First-principles data

Formula  Symmetry  Case  Method  Remark  Result
hexagonal Ge3 La3 Sc2  P6$_3$/mcm, No. 193  -  hybrid DFT (HSE06)  -  electronic density of states near the Fermi level (within about 0.4 eV) 0.797 states/eV per atom
D019 WCo3  P63/mmc  Ir substituting for W, 1 in 6  HSE12s  doubtful: the cell isn't fully relaxed  electronic density of states near the Fermi level (within about 0.4 eV) 0.397 states/eV per atom; spin polarization P close to the Fermi level -2.58 %; total spin moment per cell 42.61 Bohr magnetons; highest spin magnetic moment among all atomic sites 2.542 Bohr magnetons
Ni1 S6 Ta2  -  neutral S vacancy defect (VS) (next to 1 Ni) in a sheet, 27-atom supercell  SOGGA  -  electronic density of states near the Fermi level (within about 0.4 eV) 0.283 states/eV per atom; spin polarization P close to the Fermi level 1.46 %; highest spin magnetic moment among all atomic sites 0.410 Bohr magnetons
tetragonal Ca1 Ir4 Zn8  I4/mmm, No. 139  neutral Zn vacancy defect (VZn) (next to 4 Ir and 6 Zn), 26-atom supercell  DFT (r2SCAN)  -  electronic density of states near the Fermi level (within about 0.4 eV) 0.393 states/eV per atom
monoclinic Al9 Ca2 La1  C2/m, No. 12  neutral Ca vacancy defect (VCa), 36-atom supercell  r2SCAN+D4  -  electronic density of states near the Fermi level (within about 0.4 eV) 0.435 states/eV per atom
monoclinic In3 La3 Zn8  C2/m, No. 12  -  DFT (PBEsol)  -  electronic density of states near the Fermi level (within about 0.4 eV) 0.529 states/eV per atom
tetragonal Pd2 Si2 Yb1  I4/mmm, No. 139  neutral H at an interstitial site (H$_{i}$), 25-atom supercell  revTPSS  -  electronic density of states near the Fermi level (within about 0.4 eV) 0.484 states/eV per atom
BaFeNiP2  Imm2  -  hybrid DFT (HSE06)  -  electronic density of states near the Fermi level (within about 0.4 eV) 0.377 states/eV per atom; highest spin magnetic moment among all atomic sites 2.759 Bohr magnetons
orthorhombic Au1 Fe2 Pd6  Fmmm, No. 69  -  r2SCAN+rVV10  -  electronic density of states near the Fermi level (within about 0.4 eV) 0.642 states/eV per atom; spin polarization P close to the Fermi level -53.02 %; highest spin magnetic moment among all atomic sites 3.487 Bohr magnetons
orthorhombic N4 Nb1 Ta2 V1  Pmm2, No. 25  substitutional O impurity at the N site (O$_{N}$) (next to 1 Nb, 3 Ta and 2 V), on 1 of 16 sublattice sites  hybrid DFT (HSE06)  -  electronic density of states near the Fermi level (within about 0.4 eV) 0.092 states/eV per atom
B2 TiRu  Pm$\bar{3}$m, No. 221  substitutional Al impurity at the Ru site (AlRu), on 1 of 16 sublattice sites  DFT-LDA  -  electronic density of states near the Fermi level (within about 0.4 eV) 0.394 states/eV per atom
tetragonal As1 Ba1 Bi1 Cu1  P4/nmm, No. 129  neutral Bi vacancy defect (VBi), 32-atom supercell  hybrid DFT (HSE06)  -  electronic density of states near the Fermi level (within about 0.4 eV) 0.465 states/eV per atom
Sc3VRu4  P4/mmm  Mg substituting for Sc (14-fold site), 1 in 12  hybrid DFT (HSE06)  -  electronic density of states near the Fermi level (within about 0.4 eV) 0.373 states/eV per atom
hexagonal Ce1 P1 Pd1  P6$_3$/mmc, No. 194  -  DFT (PBEsol)  -  electronic density of states near the Fermi level (within about 0.4 eV) 2.883 states/eV per atom; highest spin magnetic moment among all atomic sites 0.742 Bohr magnetons
trigonal C6 Nb1 Ta4 V1  P3m1, No. 156  -  HSEsol  -  electronic density of states near the Fermi level (within about 0.4 eV) 0.268 states/eV per atom
ZrNbAl4  F-43m  Ti substituting for Zr, 1 in 4  hybrid DFT (HSE06)  -  electronic density of states near the Fermi level (within about 0.4 eV) 0.344 states/eV per atom
tetragonal Ca3 Mg4 Sr1  P4/mmm, No. 123  -  HSE12s  -  electronic density of states near the Fermi level (within about 0.4 eV) 0.757 states/eV per atom
tetragonal Mn1 Ru1 Sc1 Si2  I$\bar{4}$m2, No. 119  neutral Mn antisite on the Sc site (MnSc), 25-atom supercell  DFT (r2SCAN)  -  electronic density of states near the Fermi level (within about 0.4 eV) 0.382 states/eV per atom; spin polarization P close to the Fermi level 14.57 %; total spin moment per cell 18.24 Bohr magnetons; highest spin magnetic moment among all atomic sites 4.312 Bohr magnetons
tetragonal Mn1 Mo1 V2  P4/mmm, No. 123  neutral vanadium antisite on the Mn site, 32-atom supercell  DFT (PBEsol)  -  electronic density of states near the Fermi level (within about 0.4 eV) 0.663 states/eV per atom
trigonal Hf1 N4 Ta1 Ti2  P3m1, No. 156  substitutional Nb impurity at the Ta site (NbTa) (site 2 of 2), x_Nb = 16.7%  DFT (PBEsol)  -  electronic density of states near the Fermi level (within about 0.4 eV) 0.365 states/eV per atom
Sc2TiPt9  P4/mmm  neutral Sc vacancy, 24-atom cell  DFT (r2SCAN)  -  electronic density of states near the Fermi level (within about 0.4 eV) 0.670 states/eV per atom
hexagonal As1 Mo2 P1  P$\bar{6}$m2, No. 187  neutral Mo antisite on the As site (MoAs), 36-atom supercell  r2SCAN+D3(BJ)-ATM  -  electronic density of states near the Fermi level (within about 0.4 eV) 0.425 states/eV per atom
orthorhombic Fe1 Si1 Ti1  Pnma, No. 62  neutral Fe antisite on the Si site (FeSi), 24-atom supercell  r2SCAN+rVV10  -  electronic density of states near the Fermi level (within about 0.4 eV) 0.620 states/eV per atom
hexagonal Ca1 Pd2 Sn1  P6$_3$/mmc, No. 194  substitutional Pb impurity at the Sn site (PbSn), on 1 of 8 sublattice sites  hybrid DFT (HSE06)  -  electronic density of states near the Fermi level (within about 0.4 eV) 0.401 states/eV per atom
monoclinic Ge3 Si3 Sn4  Cm, No. 8  -  DFT (r2SCAN)  -  electronic density of states near the Fermi level (within about 0.4 eV) 0.136 states/eV per atom
rhombohedral Te3 Ti2  R$\bar{3}$, No. 148  -  hybrid DFT (HSE06)  -  electronic density of states near the Fermi level (within about 0.4 eV) 0.500 states/eV per atom
Ti5VPd3  Fmm2  -  HSEsol  -  electronic density of states near the Fermi level (within about 0.4 eV) 0.567 states/eV per atom
Ag9AuSn4  P1  far pair  DFT (PBEsol)  -  electronic density of states near the Fermi level (within about 0.4 eV) 0.305 states/eV per atom; pair interaction energy (negative = attractive) 0.001 eV
trigonal Cr1 N1 Ta1  P31m, No. 157  substitutional O impurity at the N site (ON) (site 2 of 2), on 1 of 9 sublattice sites  hybrid DFT (HSE06)  -  electronic density of states near the Fermi level (within about 0.4 eV) 0.373 states/eV per atom
trigonal Si2 Ta1  P3$_2$12, No. 153  substitutional Sr impurity at the Ta site (SrTa), on 1 of 9 sublattice sites  DFT (PBEsol)  -  electronic density of states near the Fermi level (within about 0.4 eV) 0.281 states/eV per atom
triclinic Ag1 Cu3 In1  P$\bar{1}$, No. 2  neutral In vacancy defect (VIn), 30-atom supercell  hybrid DFT (HSE06)  -  electronic density of states near the Fermi level (within about 0.4 eV) 0.252 states/eV per atom
tetragonal Cu4 Si1  I4/m, No. 87  -  r2SCAN+SOC  -  electronic density of states near the Fermi level (within about 0.4 eV) 0.243 states/eV per atom